Calculated properties

Co6Ni2AgAl6 (Fmmm, No. 69)
functional: DFT (PBEsol)
density ρ: 6.871 g cm⁻³
mean nearest-neighbor separation: 2.445 Å
unit-cell parameter a: 3.925 Å
unit-cell parameter b: 11.79 Å
c: 15.47 Å
average Ni-site bond length (14 nearest neighbors): 2.714 Å